Calculated properties

cesium calcium bromide (CsCaBr3) in No. 194, (10-10) face, d_slab = 20.0 Å / r2SCAN+D3(BJ) / electron affinity χ 1.49 eV